First-principles data

crystal & case & method & remark & result \\
\hline
bare Mo(110) & ordered monolayer of the phosphonic acid C10H6F17O3P (R-PO(OH)2 → RPO3* + H2, R = 1H,1H,2H,2H-perfluorodecyl), 3.58 molecules per nm², 1 per cell & r²SCAN+rVV10 on rev-vdW-DF2 geometries & this kind of calculation missed its lab check; such changes were mostly too negative & change in work function on coating -0.18 eV \\
adsorbate-free α-Al$_2$O$_3$(0001) & ordered monolayer of the thiol C6HF5S (R-SH → RS* + H*, R = pentafluorophenyl, H* on a surface anion), coverage 2.56 molecules nm⁻², 1 per surface cell & optB88-vdW on rev-vdW-DF2 geometries & this kind of calculation missed its lab check; such changes were mostly too negative & change in work function on coating (the step in the vacuum level, with no band bending) 0.61 eV \\
bare W(110) & ordered monolayer of the phosphonic acid C12H27O3P (R-PO(OH)2 → RPO3* + H2, R = dodecyl), 3.54 molecules per nm², 1 per cell & rev-vdW-DF2 & this kind of calculation missed its lab check; such changes were mostly too negative & change in work function on coating -1.64 eV \\
pristine Ta(110) & ordered monolayer of the carboxylic acid C13H26O2 (R-COOH → RCOO* + ½ H2, R = dodecyl), coverage 4.35 molecules nm⁻², 1 per surface cell & BEEF-vdW on rev-vdW-DF2 geometries & this kind of calculation missed its lab check; such changes were mostly too negative; a carboxylate has bent over, and binds through its carbon too & change in work function on coating -1.55 eV \\
pristine Ru(0001) & ordered monolayer of the alcohol C8H18O (R-OH → RO* + ½ H2, R = octyl), coverage 5.29 molecules nm⁻², 1 per surface cell & optB88-vdW on rev-vdW-DF2 geometries & this kind of calculation missed its lab check; such changes were mostly too negative; noisy by about 0.05 eV & change in work function on coating -2.16 eV \\
pristine Cu(100) & ordered monolayer of the carboxylic acid C7H6O2 (R-COOH → RCOO* + ½ H2, R = phenyl), coverage 4.51 molecules nm⁻², 2 per surface cell & r²SCAN+rVV10 on rev-vdW-DF2 geometries & this kind of calculation missed its lab check; such changes were mostly too negative & change in work function on coating -1.45 eV \\
bare monoclinic WO3(001) & ordered monolayer of the alcohol C4H10O (R-OH → RO* + H*, R = butyl, H* on a surface anion), 3.69 molecules per nm², 2 per cell & rev-vdW-DF2 & this kind of calculation missed its lab check; such changes were mostly too negative; protons moved, so the layer isn't quite the equation's product & change in work function on coating (the step in the vacuum level, with no band bending) -2.04 eV \\
pristine Ag(111) & ordered monolayer of the thiol C10H5F17S (R-SH → RS* + ½ H2, R = 1H,1H,2H,2H-perfluorodecyl), coverage 2.78 molecules nm⁻², 1 per surface cell & BEEF-vdW on rev-vdW-DF2 geometries & this kind of calculation missed its lab check; without the metal adatoms that real thiolates bind; such changes were mostly too negative & change in work function on coating 0.56 eV \\
clean TiN(100) surface & ordered monolayer of the amine C8H19N (R-NH2 → RNH2*, R = octyl), coverage 3.2 molecules nm⁻², 2 per surface cell & optB88-vdW on rev-vdW-DF2 geometries & this kind of calculation missed its lab check; such changes were mostly too negative; noisy by about 0.05 eV & change in work function on coating -1.44 eV \\
clean Cu$_2$O(111) surface & ordered monolayer of the phosphonic acid C10H6F17O3P (R-PO(OH)2 → RPO3H* + H*, R = 1H,1H,2H,2H-perfluorodecyl, H* on a surface anion), coverage 3.23 molecules nm⁻², 1 per surface cell & r²SCAN+rVV10 on rev-vdW-DF2 geometries & this kind of calculation missed its lab check; such changes were mostly too negative; a non-stoichiometric surface may be more stable; includes a rearrangement of the surface & change in work function on coating (the step in the vacuum level, with no band bending) 0.27 eV \\
bare anatase TiO$_2$(101) slab & ordered monolayer of the thiol C11H24S (R-SH → RS* + H*, R = undecyl, H* on a surface anion), coverage 3.45 molecules nm⁻², 2 per surface cell & rev-vdW-DF2 & this kind of calculation missed its lab check; such changes were mostly too negative; protons moved, so the layer isn't quite the equation's product & change in work function on coating (the step in the vacuum level, with no band bending) -1.10 eV \\
bare (-111)-oriented monoclinic ZrO$_2$ surface & ordered monolayer of the thiol C4H10S (R-SH → RS* + H*, R = butyl, H* on a surface anion), coverage 4.51 molecules nm⁻², 2 per surface cell & BEEF-vdW on rev-vdW-DF2 geometries & this kind of calculation missed its lab check; such changes were mostly too negative; protons moved, so the layer isn't quite the equation's product & change in work function on coating (the step in the vacuum level, with no band bending) -0.72 eV \\
H–Si(111) (one H on each surface Si) & ordered monolayer of the alkene C14H28 (Si-H* + R-CH=CH2 → Si-CH2CH2R*, R = dodecyl), coverage 3.91 molecules nm⁻², 2 per surface cell & r²SCAN+rVV10 on rev-vdW-DF2 geometries & this kind of calculation missed its lab check; such changes were mostly too negative & change in work function on coating (the step in the vacuum level, with no band bending) -0.75 eV \\
pristine Au(111) & ordered monolayer of the thiol C18H38S (R-SH → RS* + ½ H2, R = octadecyl), coverage 4.58 molecules nm⁻², 1 per surface cell & optB88-vdW on rev-vdW-DF2 geometries & this kind of calculation missed its lab check; without the metal adatoms that real thiolates bind; such changes were mostly too negative; noisy by about 0.05 eV; without the herringbone reconstruction & change in work function on coating -1.45 eV \\
OH-terminated α-quartz SiO$_2$(0001) with 9.7 geminal OH groups per nm² & ordered monolayer of the aminosilane C14H16F17NSi (O-H* + R-SiMe2(NMe2) → O-SiMe2R* + HNMe2, R = 1H,1H,2H,2H-perfluorodecyl), coverage 3.25 molecules nm⁻², 2 per surface cell & BEEF-vdW on rev-vdW-DF2 geometries & this kind of calculation missed its lab check; such changes were mostly too negative & change in work function on coating (the step in the vacuum level, with no band bending) 0.50 eV \\
bare monoclinic HfO2(001) & ordered monolayer of the amine C10H6F17N (R-NH2 → RNH2*, R = 1H,1H,2H,2H-perfluorodecyl), 1.9 molecules per nm², 1 per cell & BEEF-vdW on rev-vdW-DF2 geometries & this kind of calculation missed its lab check; such changes were mostly too negative & change in work function on coating (the step in the vacuum level, with no band bending) -0.63 eV \\